{"formula": "a shorted capacitor of polar (Pca21) Hf0.5Zr0.5O2 (111) between Rh(111) electrodes", "case": "6 cation planes thick, ordered alloy, fcc Rh strained to fit the film, abrupt single-domain model, polarization counted from cubic fluorite, with 1/2 O added for each outermost cation at its top interface, polarized toward the top interface", "xc": "r2SCAN+rVV10", "remark": "not checked against measurements", "out-of-plane zero-field polarization of the structure at the film center, relative to cubic fluorite [μC/cm2]": 40.9, "D (mid-film) [μC/cm2]": 43.0, "ε_zz at the film center (relative to bulk at the same in-plane lattice) [%]": -0.2, "mean out-of-plane polar cation–anion displacement δ_z in the bulk crystal [Å]": 0.17}
{"formula": "shorted capacitor of polar (Pca21) Hf0.5Zr0.5O2 (001) on Ti-ended TiN(111) and under Al(111)", "case": "8 cation planes thick, ordered alloy, rock-salt TiN and fcc Al strained to fit the film, abrupt single-domain model, polarization counted from cubic fluorite, polarized toward the top interface", "xc": "r2SCAN+rVV10", "remark": "not checked against measurements; the top electrode is strained by up to 6.9%; an electrode reconstructed", "out-of-plane zero-field polarization of the structure at the film center, relative to cubic fluorite [μC/cm2]": 61.1, "D (mid-film) [μC/cm2]": 63.0, "ε_zz at the film center (relative to bulk at the same in-plane lattice) [%]": -0.4}
{"formula": "TiN/o-HfO2/TiN stack in short circuit ((001)-oriented Pca2_1 film, Ti-terminated (111) electrodes)", "case": "8 cation planes thick, rock-salt TiN strained to fit the film, abrupt single-domain model, polarization counted from cubic fluorite, with 1/2 O added for each outermost cation at its top interface, polarized away from the top interface", "xc": "r2SCAN+rVV10", "remark": "not checked against measurements", "out-of-plane zero-field polarization of the structure at the film center, relative to cubic fluorite [μC/cm2]": 56.8, "D (mid-film) [μC/cm2]": 57.7, "ε_zz at the film center (relative to bulk at the same in-plane lattice) [%]": -0.2, "mean out-of-plane polar cation–anion displacement δ_z in the bulk crystal [Å]": 0.29}
{"formula": "shorted MIM structure with nickel-terminated NiAl(001) plates and a (001)-oriented P4mm PbTiO3 insulator", "case": "16 cation planes thick, ending in TiO2 below and PbO above, CsCl-type NiAl strained to fit the film, abrupt single-domain model, polarized away from the top interface", "xc": "r2SCAN+rVV10", "remark": "not checked against measurements; carriers spilled into the film in r2SCAN+rVV10, so barriers and fields reflect a pinned band edge, not the interface", "normal component of the zero-field polarisation for the structure at the film's mid-thickness [μC/cm2]": 61.4, "D (mid-film) [μC/cm2]": 58.7}
{"formula": "short-circuit capacitor model of (001) ZrO2 in the monoclinic P21/c structure, contacted on both sides by TaN(111) with Ta termination", "case": "8 cation planes thick, clamped to the polar phase's lattice, twofold axis a along the polar phase's long axis, rock-salt TaN strained to fit the film, abrupt single-domain model", "xc": "r2SCAN+rVV10", "remark": "not checked against measurements", "out-of-plane zero-field polarization of the structure at the film center, relative to cubic fluorite [μC/cm2]": 0.0, "D (mid-film) [μC/cm2]": 0.0, "ε_zz at the film center (relative to bulk at the same in-plane lattice) [%]": 0.2}
{"formula": "wurtzite ZnO(0001) thin-film capacitor with its top and bottom Mo(110) electrodes shorted together", "case": "8-cation-layer film, bcc Mo coherently strained to the film, monodomain", "xc": "r2SCAN+rVV10", "remark": "not checked against measurements; an interface reacted; carriers spilled into the film in r2SCAN+rVV10, so barriers and fields reflect a pinned band edge, not the interface", "out-of-plane zero-field polarization of the structure at the film center, relative to the layered hexagonal phase [μC/cm2]": 85.6, "D (mid-film) [μC/cm2]": 85.9}
{"formula": "ferroelectric t-PbZr0.5Ti0.5O3(001) (P4mm) between (001)-oriented palladium plates with no voltage across them", "case": "16 cation planes thick, ending in (Zr,Ti)O2 below and PbO above, ordered alloy, fcc Pd strained to fit the film, single domain, polarized away from the top interface", "xc": "r2SCAN+rVV10", "remark": "not checked against measurements; an interface reacted", "normal component of the zero-field polarisation for the structure at the film's mid-thickness [μC/cm2]": 75.6, "D (mid-film) [μC/cm2]": 73.5, "ε_zz at the film center (relative to bulk at the same in-plane lattice) [%]": -0.8}
{"formula": "a shorted capacitor of polar (Pca21) ZrO2 (001) between Mo(110) electrodes", "case": "8 cation planes thick, bcc Mo strained to fit the film, abrupt single-domain model, polarization counted from cubic fluorite, with 1/2 O added for each outermost cation at its top interface, polarized toward the top interface", "xc": "r2SCAN+rVV10", "remark": "not checked against measurements", "out-of-plane zero-field polarization of the structure at the film center, relative to cubic fluorite [μC/cm2]": 53.4, "D (mid-film) [μC/cm2]": 53.4, "ε_zz at the film center (relative to bulk at the same in-plane lattice) [%]": 0.0, "mean out-of-plane polar cation–anion displacement δ_z in the bulk crystal [Å]": 0.29}
{"formula": "slab of hexagonal wurtzite Al0.75Y0.25N(0001) in contact on both sides with the Zr-terminated surface of short-circuited ZrB2(0001) electrodes", "case": "8-cation-layer monodomain film, minority cations ordered in zigzag chains, sharp interfaces, AlB2-structure ZrB2 electrodes strained to the film lattice", "xc": "r2SCAN+rVV10", "remark": "not checked against measurements; the electrode is strained by up to 5.6%; carriers spilled into the film in r2SCAN+rVV10, so barriers and fields reflect a pinned band edge, not the interface", "out-of-plane zero-field polarization of the structure at the film center, relative to the layered hexagonal phase [μC/cm2]": 122.5, "D (mid-film) [μC/cm2]": 128.5}
{"formula": "short-circuited RhAl(110)/wurtzite ZnO(0001)/RhAl(110) capacitor", "case": "8-cation-layer film, RhAl electrodes (CsCl structure) strained to the film's lattice, monodomain, sharp interfaces", "xc": "r2SCAN+rVV10", "remark": "not checked against measurements; the electrode is strained by up to 6.0%; carriers spilled into the film in r2SCAN+rVV10, so barriers and fields reflect a pinned band edge, not the interface", "out-of-plane zero-field polarization of the structure at the film center, relative to the layered hexagonal phase [μC/cm2]": 87.8, "D (mid-film) [μC/cm2]": 90.7}
{"formula": "shorted capacitor of wurtzite Al0.67Sc0.33N (0001) on Pt(111) and under Ti(0001)", "case": "8 cation planes thick, ordered alloy with zigzag chains of the rarer cation, fcc Pt and hcp Ti strained to fit the film, single domain, polarized away from the top interface", "xc": "r2SCAN+rVV10", "remark": "not checked against measurements; an electrode reconstructed; an interface reacted", "out-of-plane zero-field polarization of the structure at the film center, relative to the layered hexagonal phase [μC/cm2]": 113.5, "D (mid-film) [μC/cm2]": 116.9, "ε_zz at the film center (relative to bulk at the same in-plane lattice) [%]": 0.8}